Simulation summary

triclinic Ag₂Mo₂O₇ in P1̄, no. 2, silver monovacancy, chemical potentials from equilibrium with the compound's decomposition products, position 2i, (x, y, z) = (0.21, 0.21, 0.23) | r2SCAN with HSE06 band edges (remark: further charges may be stable) | formation energy with Fermi level at valence band top (charge 0): 1.38 eV | formation energy with Fermi level at valence band top (charge -1): 1.94 eV
orthorhombic Cs₂SO₄, cesium monovacancy, 4c site at fractional coordinates (0.33, 0.25, 0.91), growth optimized for forming this defect | r2SCAN with HSE06 band edges (remark: further charges may be stable) | formation energy with Fermi level at valence band top (charge 0): 0.97 eV | formation energy with Fermi level at valence band top (charge -1): 2.56 eV
Cu2MgSiS4 in I-42m, Li on Mg's site, in the growth that favours it most | r2SCAN with HSE06 band edges | formation energy with Fermi level at valence band top (charge 0): 0.84 eV | formation energy with Fermi level at valence band top (charge -1): 1.06 eV
monoclinic Cu₂CdGeSe₂S₂ in C2, no. 5, selenium monovacancy, in the growth regime where the defect forms most readily | r2SCAN with HSE06 band edges (remark: further charges may be stable) | formation energy with Fermi level at valence band top (charge 0): 1.51 eV